[LC-ωPBE-D3(BJ)/SMD//B3LYP-D4] the aqueous cleavage of the Si-Si bond of Si(SiH3)F2-SiH3 (a cluster model of silicon) by two HF, 3 further explicit waters, etchant at 1 mol/L, its parts already together, associative path (remark: this method missed its lab check): Gibbs energy change ΔG for forming the prereaction complex from the separated reactants at 25 °C = 26.3 kJ/mol, activation free energy from the separated reactants to the first transition state (Si–F bond formation) at 25 °C = 29.1 kJ/mol, free energy of the adduct intermediate relative to the isolated reactants at 25 °C = 26.6 kJ/mol, second transition-state free energy at 25 °C for silicon–silicon bond cleavage with 3 hydrogen transfers, referenced to infinitely separated reactants = 107.8 kJ/mol, G(product complex) − G(separated reactants) at 25 °C = -103.4 kJ/mol
[LC-ωPBE-D3(BJ)/SMD//B3LYP-D4] water-induced Si–F scission in Si(OH)2F-F under aqueous conditions, 3 additional explicit water molecules, pure water, associative mechanism (remark: this method missed its lab check): Gibbs energy change ΔG for forming the prereaction complex from the separated reactants at 25 °C = 6.8 kJ/mol, activation free energy from the separated reactants to the first transition state (Si–O bond formation) at 25 °C = 29.0 kJ/mol, G_rel of the 1st intermediate (adduct, T = 25 °C, referenced to separated reactants) = 13.9 kJ/mol, free energy of the hydrogen-transfer transition state TS2 with respect to the isolated reactants at 25 °C = 23.1 kJ/mol, relative Gibbs energy of the adduct INT2 (25 °C, separated reactants as zero) = 25.3 kJ/mol, Gibbs free energy of the third transition state (Si–F cleavage with 2 H transfers) relative to the separated reactants at 25 °C = 43.9 kJ/mol
[ωB97M-V/SMD//B3LYP-D4] the aqueous cleavage of the Ge-O bond of GeH2(GeH3)-OH (a cluster model of germanium) by H3PO4, 3 further explicit waters, etchant at 1 mol/L, associative path (remark: this method missed its lab check): Gibbs energy change ΔG for forming the prereaction complex from the separated reactants at 25 °C = 19.3 kJ/mol, ΔG_TS1 referenced to the separate reactants (Ge–O bond making and H transfer, T = 25 °C) = 47.7 kJ/mol, free energy of the adduct intermediate relative to the isolated reactants at 25 °C = 9.3 kJ/mol, G(product complex) − G(separated reactants) at 25 °C = -0.7 kJ/mol
[ωB97M-V/SMD//B3LYP-D4] the aqueous cleavage of the Ge-H bond of GeH2(GeH3)-H (a cluster model of germanium) by F⁻, 3 further explicit waters, etchant at 1 mol/L, direct path with no adduct (remark: this method missed its lab check): Gibbs energy change ΔG for forming the prereaction complex from the separated reactants at 25 °C = 33.1 kJ/mol, ΔG(separated reactants → TS) at 25 °C for Ge–H rupture accompanied by Ge–F formation and H transfer = 175.7 kJ/mol, G(product complex) − G(separated reactants) at 25 °C = 53.5 kJ/mol
[LC-ωPBE-D3(BJ)/SMD//B3LYP-D4] Si–O bond cleavage in the silicon oxynitride cluster model Si(NHSiH3)2(OH)-OSiH3 by HF in aqueous solution, associative pathway, 3 additional explicit waters, etchant concentration 1 mol/L (remark: this method missed its lab check): Gibbs energy change ΔG for forming the prereaction complex from the separated reactants at 25 °C = 32.5 kJ/mol, ΔG‡(TS1) relative to separated reactants (Si–F formation + 2 H transfers, 25 °C) = 55.0 kJ/mol, G_rel of the 1st intermediate (adduct, T = 25 °C, referenced to separated reactants) = 46.1 kJ/mol, relative Gibbs energy of the adduct INT2 (25 °C, separated reactants as zero) = 42.7 kJ/mol, ΔG‡ for Si-O bond cleavage via TS3 measured from the separated reactants at 25 °C = 48.2 kJ/mol, G(product complex) − G(separated reactants) at 25 °C = 20.7 kJ/mol
[r²SCAN-D4/SMD//B3LYP-D4] the aqueous cleavage of the Si-H bond of Si(SiH3)(PH2)(OH)-H (a cluster model of silicon with phosphorus) by F⁻, 3 further explicit waters, etchant at 1 mol/L, associative path (remark: this method missed its lab check): Gibbs energy change ΔG for forming the prereaction complex from the separated reactants at 25 °C = 12.5 kJ/mol, activation free energy from the separated reactants to the first transition state (Si–F bond formation) at 25 °C = 38.3 kJ/mol, G_rel of the 1st intermediate (adduct, T = 25 °C, referenced to separated reactants) = 22.5 kJ/mol, G(INT2) − G(separated reactants) at 25 °C (bond broken, new group on the center) = 67.1 kJ/mol, ΔG(TS3, 2 H transfers) vs. separated reactants at 25 °C = 59.4 kJ/mol, G(product complex) − G(separated reactants) at 25 °C = -58.3 kJ/mol
[ωB97M-V/C-PCM//B3LYP-D4] the aqueous cleavage of the Ge-O bond of Ge(OH)2F-OSiH3 (a cluster model of SiGe's oxide) by HF2⁻, 3 further explicit waters, etchant at 1 mol/L, associative path (remark: this method missed its lab check): Gibbs energy change ΔG for forming the prereaction complex from the separated reactants at 25 °C = 9.0 kJ/mol, activation free energy from the separated reactants to the first transition state (Ge–F bond formation) at 25 °C = 8.9 kJ/mol, G_rel of the 1st intermediate (adduct, T = 25 °C, referenced to separated reactants) = -21.9 kJ/mol, relative Gibbs energy of TS2 (Ge-F formation and H transfer, 25 °C, separated reactants = 0) = 13.9 kJ/mol, relative Gibbs energy of the adduct INT2 (25 °C, separated reactants as zero) = -1.0 kJ/mol, ΔG(separated reactants → adduct IM3) at 25 °C = -16.2 kJ/mol
[PBE0-D3(BJ)/SMD//B3LYP-D4] aqueous cleavage of the Si-Si bond of SiH(OSiH3)2-SiH3 (a cluster model of silicon's native oxide) by F⁻, associative pathway, 3 additional explicit waters, etchant concentration 1 mol/L (remark: this method missed its lab check): Gibbs energy change ΔG for forming the prereaction complex from the separated reactants at 25 °C = 39.6 kJ/mol, activation free energy from the separated reactants to the first transition state (Si–F bond formation) at 25 °C = 46.9 kJ/mol, G_rel of the 1st intermediate (adduct, T = 25 °C, referenced to separated reactants) = 31.3 kJ/mol, G(INT2) − G(separated reactants) at 25 °C (bond broken, new group on the center) = 47.8 kJ/mol, ΔG(isolated reactants → TS3) at 25 °C with the Si-O bond forming in TS3 = 61.6 kJ/mol, INT3 free energy at 25 °C referenced to infinitely separated reactants (after bond scission, with a new group on the reaction center) = 58.9 kJ/mol
[LC-ωPBE-D3(BJ)/SMD//B3LYP-D4] the aqueous cleavage of the Si-N bond of Si(NHSiH3)3-NH2 (a cluster model of silicon nitride) by acid hydrolysis with H3O⁺, 3 further explicit waters, etchant at 1 mol/L, associative path (remark: this method missed its lab check): Gibbs energy change ΔG for forming the prereaction complex from the separated reactants at 25 °C = -15.5 kJ/mol, activation free energy from the separated reactants to the first transition state (Si–O bond formation) at 25 °C = 16.2 kJ/mol, free energy of the adduct intermediate relative to the isolated reactants at 25 °C = -0.3 kJ/mol, G(TS2) − G(separated reactants) for Si–N bond breaking with H transfer at 25 °C = 17.5 kJ/mol, G(product complex) − G(separated reactants) at 25 °C = -72.8 kJ/mol
[PBE0-D3(BJ)/SMD//B3LYP-D4] the aqueous cleavage of the Si-O bond of Si(CH3)(OH)2-OH (a cluster model of a low-k organosilicate) by F⁻, 3 further explicit waters, etchant at 1 mol/L, associative path (remark: this method missed its lab check): Gibbs energy change ΔG for forming the prereaction complex from the separated reactants at 25 °C = 2.8 kJ/mol, activation free energy from the separated reactants to the first transition state (Si–F bond formation) at 25 °C = 61.8 kJ/mol, free energy of the adduct intermediate relative to the isolated reactants at 25 °C = 48.1 kJ/mol, G(TS2) − G(separated reactants) for Si–O bond breaking with H transfer at 25 °C = 84.5 kJ/mol, G(product complex) − G(separated reactants) at 25 °C = 26.6 kJ/mol
[LC-ωPBE-D3(BJ)/SMD//B3LYP-D4] aqueous Si-Br bond breaking on post-halogen-etch Si (SiH(SiH3)2-Br cluster) with HF as the attacking species, 1 M etchant, +3 explicit H2O, direct reaction, no adduct formed (remark: this method missed its lab check): Gibbs energy change ΔG for forming the prereaction complex from the separated reactants at 25 °C = 31.5 kJ/mol, G(product complex) − G(separated reactants) at 25 °C = -12.2 kJ/mol
[LC-ωPBE-D3(BJ)/SMD//B3LYP-D4] aqueous cleavage of the Si-Sb bond of SiH2(OH)-SbH2 (a cluster model of antimony-doped silicon) by OH⁻, associative pathway, 3 additional explicit waters, etchant concentration 1 mol/L (remark: this method missed its lab check): Gibbs energy change ΔG for forming the prereaction complex from the separated reactants at 25 °C = -8.3 kJ/mol, activation free energy from the separated reactants to the first transition state (Si–O bond formation) at 25 °C = 45.8 kJ/mol, G_rel of the 1st intermediate (adduct, T = 25 °C, referenced to separated reactants) = 7.1 kJ/mol, G(INT2) − G(separated reactants) at 25 °C (bond broken, new group on the center) = -40.0 kJ/mol, ΔG(TS3, H transfer) vs. separated reactants at 25 °C = -10.1 kJ/mol, G(product complex) − G(separated reactants) at 25 °C = -71.2 kJ/mol
[PBE0-D3(BJ)/SMD//B3LYP-D4] Si-Si bond cleavage by aqueous HF in the SiH2(OH)-Si(SiH3)(GeH3)2 cluster model of SiGe, associative pathway, 3 additional explicit waters, etchant concentration 1 mol/L (remark: this method missed its lab check): Gibbs energy change ΔG for forming the prereaction complex from the separated reactants at 25 °C = 16.1 kJ/mol, ΔG‡(TS1) relative to separated reactants (Si–F formation + 2 H transfers, 25 °C) = 56.2 kJ/mol, G_rel of the 1st intermediate (adduct, T = 25 °C, referenced to separated reactants) = 47.7 kJ/mol, Gibbs energy change from the separated reactants to transition state 2 (Si–Si bond scission) at 25 °C = 66.6 kJ/mol, G(INT2) − G(separated reactants) at 25 °C (bond broken, new group on the center) = 47.8 kJ/mol, G(product complex) − G(separated reactants) at 25 °C = -64.6 kJ/mol
[DLPNO-CCSD(T)/CBS//B3LYP-D4 plus ωB97M-V/SMD solvation] H3O⁺-mediated B–N bond hydrolysis in B(OH)2–NHSiH3 (SiBN cluster model) in aqueous solution, associative pathway, 3 additional explicit waters, etchant concentration 1 mol/L (remark: this method missed its lab check): Gibbs energy change ΔG for forming the prereaction complex from the separated reactants at 25 °C = 35.1 kJ/mol, activation free energy from the separated reactants to the first transition state (B–O bond formation) at 25 °C = 49.6 kJ/mol, G_rel of the 1st intermediate (adduct, T = 25 °C, referenced to separated reactants) = 22.5 kJ/mol, relative Gibbs energy of the adduct INT2 (25 °C, separated reactants as zero) = 34.5 kJ/mol, ΔG‡ for B-N bond cleavage via TS3 measured from the separated reactants at 25 °C = 46.7 kJ/mol, G(product complex) − G(separated reactants) at 25 °C = -19.8 kJ/mol
[PBE0-D3(BJ)/SMD//B3LYP-D4] the aqueous oxidation of the Si-Si bond of SiF-Si under the dimer of a nine-atom cage cut from Si(100) and capped with H (a cluster model of silicon) by H2O2, 3 further explicit waters, etchant at 1 mol/L, multistep oxidation (remark: this method missed its lab check): Gibbs energy change ΔG for forming the prereaction complex from the separated reactants at 25 °C = 31.2 kJ/mol, ΔG_TS1 referenced to the separate reactants (Si–O bond making and H transfer, T = 25 °C) = 70.3 kJ/mol, free energy of the adduct intermediate relative to the isolated reactants at 25 °C = 63.0 kJ/mol, ΔG‡ of TS2 measured from the separated reactants at 25 °C (Si–O formation with Si–Si and O–O scission and 2 H transfers) = 69.6 kJ/mol, G(product complex) − G(separated reactants) at 25 °C = -465.3 kJ/mol
[r²SCAN-D4/SMD//B3LYP-D4] aqueous cleavage of the Ge-O bond of GeH(GeH3)2-OH (a cluster model of germanium) by HF2⁻, associative pathway, 3 additional explicit waters, etchant concentration 1 mol/L (remark: this method missed its lab check): Gibbs energy change ΔG for forming the prereaction complex from the separated reactants at 25 °C = 14.8 kJ/mol, ΔG‡(TS1) relative to separated reactants (Ge–F formation + 2 H transfers, 25 °C) = 38.7 kJ/mol, G_rel of the 1st intermediate (adduct, T = 25 °C, referenced to separated reactants) = 35.2 kJ/mol, Gibbs free energy change from the isolated reactants to the second transition state (involving 2 H transfers) at 25 °C = 40.0 kJ/mol, relative Gibbs energy of the adduct INT2 (25 °C, separated reactants as zero) = 23.9 kJ/mol, G(product complex) − G(separated reactants) at 25 °C = 12.1 kJ/mol
[ωB97M-V/SMD//B3LYP-D4] the aqueous cleavage of the Ge-H bond of Ge(GeH3)(OH)2-H (a cluster model of germanium) by HF, 3 further explicit waters, etchant at 1 mol/L, associative path (remark: this method missed its lab check): Gibbs energy change ΔG for forming the prereaction complex from the separated reactants at 25 °C = 21.0 kJ/mol, free energy of the adduct intermediate relative to the isolated reactants at 25 °C = 61.5 kJ/mol, Gibbs energy change from the separated reactants to transition state 2 (Ge–H bond scission accompanied by hydrogen transfer) at 25 °C = 119.5 kJ/mol, G(product complex) − G(separated reactants) at 25 °C = -18.4 kJ/mol
[ωB97M-V/C-PCM//B3LYP-D4] Si–H oxidation reaction of SiF3-H with the HO2⁻ ion in aqueous solution, stepwise oxidative pathway, 1 M etchant, 3 added explicit waters (remark: this method missed its lab check): Gibbs energy change ΔG for forming the prereaction complex from the separated reactants at 25 °C = 21.4 kJ/mol, free energy of the adduct intermediate relative to the isolated reactants at 25 °C = -70.0 kJ/mol, G(product complex) − G(separated reactants) at 25 °C = -524.5 kJ/mol
[LC-ωPBE-D3(BJ)/SMD//B3LYP-D4] Si-O bond breaking by HF2⁻(aq) in SiO2 modeled as a Si(OH)F2-OSiH3 cluster, associative pathway, 3 additional explicit waters, etchant concentration 1 mol/L (remark: this method missed its lab check): Gibbs energy change ΔG for forming the prereaction complex from the separated reactants at 25 °C = 16.2 kJ/mol, activation free energy from the separated reactants to the first transition state (Si–F bond formation) at 25 °C = 33.9 kJ/mol, G_rel of the 1st intermediate (adduct, T = 25 °C, referenced to separated reactants) = 0.0 kJ/mol, relative Gibbs energy of TS2 (Si-F formation and H transfer, 25 °C, separated reactants = 0) = 36.0 kJ/mol, relative Gibbs energy of the adduct INT2 (25 °C, separated reactants as zero) = 17.8 kJ/mol, ΔG(separated reactants → adduct IM3) at 25 °C = 6.1 kJ/mol
[PBE0-D3(BJ)/SMD//B3LYP-D4] wet-chemical Si-Si bond oxidation by aqueous peracetic acid in a SiH2(OH)-SiH2SiH3 cluster representing silicon, stepwise oxidative pathway, 1 M etchant, 3 added explicit waters (remark: this method missed its lab check): Gibbs energy change ΔG for forming the prereaction complex from the separated reactants at 25 °C = 15.8 kJ/mol, ΔG‡(TS1) relative to separated reactants (Si–O formation + 3 H transfers, 25 °C) = 68.8 kJ/mol, free energy of the adduct intermediate relative to the isolated reactants at 25 °C = 67.6 kJ/mol, Gibbs free energy of TS2 (Si–O bond formation, Si–Si and O–O bond cleavage) relative to the separated reactants at 25 °C = 75.4 kJ/mol, G(product complex) − G(separated reactants) at 25 °C = -488.4 kJ/mol
[LC-ωPBE-D3(BJ)/SMD//B3LYP-D4] cleavage of the Si–O bond in Si(OH)2F-OH by aqueous HF, associative pathway, 3 additional explicit waters, etchant concentration 1 mol/L (remark: this method missed its lab check): Gibbs energy change ΔG for forming the prereaction complex from the separated reactants at 25 °C = 15.2 kJ/mol, ΔG‡(TS1) relative to separated reactants (Si–F formation + 2 H transfers, 25 °C) = 40.8 kJ/mol, G_rel of the 1st intermediate (adduct, T = 25 °C, referenced to separated reactants) = 26.3 kJ/mol, relative Gibbs energy of the adduct INT2 (25 °C, separated reactants as zero) = 15.6 kJ/mol, ΔG‡ for Si-O bond cleavage via TS3 measured from the separated reactants at 25 °C = 27.4 kJ/mol, G(product complex) − G(separated reactants) at 25 °C = 4.6 kJ/mol
[r²SCAN-D4/SMD//B3LYP-D4] rupture of the Zr–N bond of Zr(OH)3-NHZr(OH)3 (a molecular model of the oxidised surface of zirconium nitride) by the HF2⁻ anion in water, extra explicit waters: 3, etchant: 1 M, path: new group binds to the metal first (remark: this method missed its lab check; includes the metal's uptake of water; the metal may hold too few waters; forms with a further bridge, which can be much lower, were left out): Gibbs energy change ΔG for forming the prereaction complex from the separated reactants at 25 °C = -106.6 kJ/mol, activation free energy from the separated reactants to the first transition state (Zr–F bond formation) at 25 °C = -94.4 kJ/mol, Gibbs free energy of the first intermediate (bond intact, new non-water ligand on the metal) relative to the separated reactants at 25 °C = -157.4 kJ/mol, Gibbs free energy of TS2 (Zr–F bond formation) relative to the separated reactants at 25 °C = -136.8 kJ/mol, ΔG(IM2) relative to isolated reactants (bond unbroken, new metal-bound group other than H₂O, T = 25 °C) = -204.9 kJ/mol, G(product complex) − G(separated reactants) at 25 °C = -210.6 kJ/mol
[LC-ωPBE-D3(BJ)/SMD//B3LYP-D4] reaction of NH2OH, via its O atom, with the SiO2 cluster model Si(OSiH3)3-OH that breaks the Si–O bond in aqueous solution, associative pathway, 3 additional explicit waters, etchant concentration 1 mol/L (remark: this method missed its lab check): Gibbs energy change ΔG for forming the prereaction complex from the separated reactants at 25 °C = 23.9 kJ/mol, activation free energy from the separated reactants to the first transition state (Si–O bond formation) at 25 °C = 52.4 kJ/mol, G_rel of the 1st intermediate (adduct, T = 25 °C, referenced to separated reactants) = 30.6 kJ/mol, relative Gibbs energy of the adduct INT2 (25 °C, separated reactants as zero) = 73.2 kJ/mol, ΔG‡ for Si-O bond cleavage via TS3 measured from the separated reactants at 25 °C = 82.7 kJ/mol, G(product complex) − G(separated reactants) at 25 °C = 41.9 kJ/mol
[LC-ωPBE-D3(BJ)/SMD//B3LYP-D4] attack of an F⁻ ion on GeH(GeH3)2–H (a cluster mimicking germanium) with Ge–H bond cleavage under aqueous conditions, 1 further explicit water, etchant at 1 mol/L, direct path with no adduct (remark: this method missed its lab check; with so few waters the separated reactants lie too high, so the etchant seems too reactive): Gibbs energy change ΔG for forming the prereaction complex from the separated reactants at 25 °C = 25.7 kJ/mol, ΔG(separated reactants → TS) at 25 °C for Ge–H rupture accompanied by Ge–F formation and H transfer = 159.0 kJ/mol, G(product complex) − G(separated reactants) at 25 °C = 41.1 kJ/mol